DFT results

Formula	Space group	System	Method	Remark	Result
Ti3In2MnO9	C2/m	-	PBE+U	-	maximum local spin moment 4.560 μ_B
SnSiO4	Cmmm	-	PBE	doubtful: it includes the strain energy of another functional's geometry	heat of formation -1.94 eV atom⁻¹
CdCuO2	R3m	+1% uniaxial strain along [0001]	optB86b-vdW	-	cell volume per atom 13.8 Å3/atom
θ-Al₂O₃	No. 12	-1.5% (001) biaxial strain	LDA	-	CBM effective mass 0.44 m_0
Sn₆C₅Ge	No. 156	-	r2SCAN+rVV10	doubtful	density of states within about 0.4 eV of the Fermi energy 0.162 states/eV per atom
GaAlNP	Pmc21	-	PET-OMat-S (machine-learned potential)	-	incompressibility 114 GPa
Fe3Co3Si2	R3m	-	MS2	-	density of states within about 0.2 eV of the Fermi energy 0.215 states/eV per atom; spin polarisation near the Fermi level 73.07 %; maximum local spin moment 2.852 μ_B
Ga₃PAs₂	No. 8	Cm-ordered	PBEsol	-	cell volume per atom 21.8 Å3/atom